Computed values

When the gas-phase protolysis Ti(N(CH3)2)3Cp + HCOOH → Ti(N(CH3)2)2(HCOO)Cp + HN(CH3)2 is calculated with ωB97M-V//ωB97X-D3(BJ) (remark: this method missed its lab check on activation energies; a lower saddle may exist), the relative enthalpy ΔH of the singlet TS in step 1 of 2 at 298 K (separated reactants as zero) is -53.3 kJ/mol.